crystal, system, theory, remark, electron barrier shift ΔΦe at the upper interface (nonstoichiometric minus stoichiometric) [eV]
"MFM capacitor at 0 V (ferroelectric: tetragonal P4mm PbTiO3 (001), both electrodes: Pt (001))", "17 cation planes thick, ending in PbO, fcc Pt strained to fit the film, abrupt single-domain model, with Ca in place of all the outermost cations at its top interface, polarized toward the top interface", PBEsol on r2SCAN+rVV10 geometries, "not checked against measurements; carriers spilled into the film in r2SCAN+rVV10, so barriers and fields reflect a pinned band edge, not the interface", -1.08
polar Pca2_1 Hf0.5Zr0.5O2(001) slab between the (110) faces of two tungsten electrodes shorted together, "8 cation planes thick, ordered alloy, bcc W strained to fit the film, abrupt single-domain model, polarization counted from cubic fluorite, with 1/2 N added for each outermost cation at its top interface, polarized toward the top interface", TASK on r2SCAN+rVV10 geometries, not checked against measurements, -0.06
polar Pca2_1 Hf0.5Zr0.5O2(111) slab between the (0001) faces of two ruthenium electrodes shorted together, "6 cation planes thick, ordered alloy, hcp Ru strained to fit the film, abrupt single-domain model, polarization counted from cubic fluorite, with 1/2 F added for each outermost cation at its top interface, polarized away from the top interface", RPBE on r2SCAN+rVV10 geometries, not checked against measurements, -0.05
polar Pca2_1 Hf0.5Zr0.5O2(001) slab between the (110) faces of two molybdenum electrodes shorted together, "8 cation planes thick, ordered alloy, bcc Mo strained to fit the film, abrupt single-domain model, polarization counted from cubic fluorite, with Ti in place of all the outermost cations at its top interface, polarized away from the top interface", RPBE on r2SCAN+rVV10 geometries, not checked against measurements, -0.29
(0001)-oriented wurtzite Al0.67Sc0.33N between shorted (111)-oriented platinum electrodes, "8 cation planes thick, ordered alloy with zigzag chains of the rarer cation, fcc Pt strained to fit the film, single domain, with 1 N added for each outermost cation at its top interface, polarized away from the top interface", r2SCAN+rVV10, not checked against measurements; an interface reacted, 0.38
"shorted PbTiO3 FeCAP (P4mm phase, (001) orientation) with SrO-terminated SrRuO3(001) on both sides", "17 cation planes thick, ending in TiO2, cubic perovskite SrRuO3 strained to fit the film, abrupt single-domain model, with Hf in place of all the outermost cations at its top interface, polarized away from the top interface", LDA on r2SCAN+rVV10 geometries, "not checked against measurements; sensitive to spin; carriers spilled into the film in r2SCAN+rVV10, so barriers and fields reflect a pinned band edge, not the interface; sensitive to spin in the reference capacitor; carriers spilled into the film in r2SCAN+rVV10, so barriers and fields reflect a pinned band edge, not the interface in the reference capacitor", -0.37
(0001)-oriented wurtzite Al0.67Sc0.33N between shorted (111)-oriented aluminum electrodes, "8 cation planes thick, ordered alloy with zigzag chains of the rarer cation, fcc Al strained to fit the film, abrupt single-domain model, with 1 N removed and 1 O added for each outermost cation at its top interface, polarized away from the top interface", RPBE on r2SCAN+rVV10 geometries, not checked against measurements; an electrode reconstructed in the reference capacitor, -0.32